When ordered Ba0.5Ca0.5Te (R-3m) is calculated with r2SCAN, the lattice constant a is 4.750 Å, the lattice parameter c is 23.36 Å, the density ρ is 4.722 g/cc and the avg. NN distance r_NN is 3.310 Å.
When Ta2CrRu (P4/mmm) is calculated with PBEsol, the volume per atom is 14.9 Å^3/atom.
We ran PBEsol on Tl3NbO4 (Imm2) (at 2 GPa) and found that its lowest optical-branch frequency at the BZ center (negative for an imaginary mode) is 32.41 cm^-1, its ⟨ε_∞⟩ is 5.840 and its static refractive index n(0) averaged over directions is 2.417.
When Hf3CO2 (I4/mmm) is calculated with r2SCAN, the volume per atom is 12.1 Å^3/atom.
When Pb2CoZnO2Se2 (P3m1) is calculated with LDA (remark: not the ground state), the net spin moment is 0.35 μB per atom.
When Li7TaO6 (R3) (-1.5% biaxial strain in the (11-20) plane) is calculated with r²SCAN+SOC, the volume per atom is 9.0 Å^3/atom.
We ran GW (G0W0 from PBEsol) on LiCaAs (P4/nmm) and found that its calculated band gap E_g is 1.76 eV.
We ran r2SCAN on HfTiTe4 (P2/m) (at 1.5 GPa) and found that its D(E) averaged from about 0.2 eV below to about 0.2 eV above E_F is 0.324 states/eV per atom.
We ran SCAN+rVV10 on Mg2Pb3S5 (R-3m) (remark: doubtful: it includes the strain energy of another functional's geometry) and found that its heat of formation is -1.00 eV atom⁻¹.
We ran MACE-MPA-0 (machine-learned potential) on BaPdSn2 (R-3m) and found that its elastic constant C44 is 24.56 GPa, its isotropic Poisson ratio (VRH) is 0.296, its longitudinal wave velocity of the polycrystalline aggregate is 3.102 km/s, its polycrystalline shear wave velocity is 1.669 km/s and its Debye temperature from elastic constants is 180.5 K.
When ordered Mg3Ga0.5Al0.5 (P4/mmm) is calculated with r2SCAN, the resistivity ρ at 300 K is 7.4 μΩ·cm.
When Al2BAs3 (P3m1) (+0.5% uniaxial strain along [0001]) is calculated with N12, the total energy per atom referenced to zero strain is 0.249 meV atom⁻¹ and the stress along the uniaxial loading direction (positive for tension) is 0.901 GPa.
When Ba2SnS3 (P-3m1) is calculated with PBEsol, the volume per atom is 29.2 Å^3/atom.
We ran PBEsol on InAl7As5Bi3 (R3m) (on the lattice of InAl7As5Sb3) and found that its lowest optical-branch frequency at the BZ center (negative for an imaginary mode) is 20.32 cm^-1.
When spinel ZnGa2O4 (Fd-3m) is calculated with rVV10, the volume per atom is 11.0 Å^3/atom.
We ran r²SCAN+rVV10 on ZrPt3S8 (P-3m1) and found that its average electron effective mass is 0.63 m0.